DFT results

hydroxylated (0001) surface of α-quartz SiO2 with 9.7 geminal silanol groups nm⁻², etch step (*O)2SiF(OH) + HF(g) + HF(g) → (*O)SiF2(OH) + *OH + HF(g) (HF breaking the Si-O back bond, with a second HF as the proton's relay), periodic surface cell, 1.44 nm² in area by rev-vdW-DF2//r2SCAN+rVV10 (remark: not checked against measurements; a better way to the gas may need less) → energy change on desorption of the gaseous product 0.50 eV
Si(100)-(2×1), with one Cl on each dimer atom, etch step (*Ge)SiCl3 + *Ge-Cl → *Ge-*Ge + SiCl4(g) (SiCl4 leaving, with a neighbour's Cl; once the site has reacted with 2 Cl2; Ge in place of three of the site's Si neighbours), 1.18 nm² cell by r2SCAN+rVV10 (remark: this method missed its lab check on desorption; a better way to the gas may need less; includes the strain of a crowded layer; other bonds change too) → energy change on desorption of the gaseous product 0.22 eV